[GGA-PBE] rhombohedral Bi2Se3 in R-3m, sheet, 1 layer: CBM depth below vacuum = 4.99 eV